Calculated properties

tetragonal YGdH$_{2}$O$_{2}$ (P4/nmm), (201)-oriented surface | r²SCAN | IP: 5.50 eV
trigonal Ga$_{2}$OF$_{4}$ (P$\bar{3}$c1) | r²SCAN | mass per unit volume: 4.90 g/cc | E$_{compound}$ − E$_{competing}$ phases: 53 meV per atom | E$_{coh}$: 4.37 eV per atom
MgAl2GeAs4 (I-4) | r²SCANh | mean atomic volume: 23.6 A^3/atom
monoclinic TaSc$_{2}$N$_{3}$ (C2/m) | r²SCAN | ΔE$_{f}$: -1.91 eV per atom